{"formula": "NaLi₅CdBr₈", "sg": "#71", "xc": "SevenNet-l3i5+D3(BJ) (machine-learned potential)", "volume [Å³ per atom]": 22}
{"formula": "Sc₃In₂N₅(110)", "sg": "#139", "case": "film 4.6 angstroms in thickness", "xc": "PET-MAD-S 1.6 (machine-learned potential)", "surface energy [J/m²]": 1.1}
{"formula": "Hf₃CN₂", "sg": "#10", "case": "B replacing N (BN) (site 2 of 3), 1-in-8 replacement", "xc": "r²SCAN", "density of states within about 0.4 eV of the Fermi level [states/eV per atom]": 0.218}
{"formula": "rutile zinc fluoride", "xc": "PW91", "theoretical smallest direct gap [eV]": 3.485, "experiment": "band gap 7.0 eV"}